Formula	Symmetry	Theory	Result
Sn4SSe3	Pmmm	r2SCAN meta-GGA	D_calc 5.805 g/cm^3; mean nearest-neighbour distance 2.965 Å; lattice constant a 4.219 Å; unit-cell parameter b 5.976 Å; unit-cell parameter c 8.440 Å; average distance from the Sn site to its 6 nearest neighbors 2.985 Å
Ga3Al3N4As2	Pmm2	r2SCAN meta-GGA	D_calc 4.854 g/cm^3; mean nearest-neighbour distance 2.031 Å; lattice constant a 3.412 Å; unit-cell parameter b 3.463 Å; unit-cell parameter c 14.36 Å; average distance from the N site to its 4 nearest neighbors 1.987 Å
MgSnO₂	P4/mmm	DFT (PBEsol)	D_calc 5.435 g/cm^3; mean nearest-neighbour distance 2.241 Å; lattice constant a 4.250 Å; unit-cell parameter c 2.960 Å; average distance from the Sn site to its 4 nearest neighbors 2.125 Å
ScLiZr₂O₆	I4̄2m	DFT (PBEsol)	D_calc 4.446 g/cm^3; mean nearest-neighbour distance 2.140 Å; lattice constant a 5.474 Å; unit-cell parameter c 8.235 Å; average distance from the Li site to its 20 nearest neighbors 3.085 Å